Calculated properties

HgZnP2O7 in C2, monoclinic was studied in r2SCAN, where its ΔE_f equals -1.9 eV/atom.

CaNb2Ru3 in P4/mmm, tetragonal was studied in r2SCAN, where its ΔE_f equals -0.2 eV/atom.